Calculated properties

Compound & Space group & System & Method & Specific surface energy [J/m²] \\
\hline
SrAuBi(11-20) surface & No. 186 & 9.6 Å thick film & PBEsol & 0.7 \\
CoPd3Ni3 & Imm2 & (110) surface, 10.6 Å film & PBEsol & 1.9 \\